reaction of adsorbed Cp with adsorbed atomic O to form adsorbed cyclo[CCHCHCHCH] and adsorbed OH on Mo(321) by harmonic transition-state theory on rev-vdW-DF2 (remark: this method missed its lab check on barriers) -> log10 of the forward rate coefficient in s⁻¹ per surface site at 200 °C, for unit coverages of the reactants 1.3, log10 of the forward rate coefficient in s⁻¹ per surface site at 300 °C, for unit coverages of the reactants 3.3, log10 of the forward rate coefficient in s⁻¹ per surface site at 400 °C, for unit coverages of the reactants 4.7, lg(k_rev/s⁻¹) at 300 °C, site-normalised, unit coverages 7.8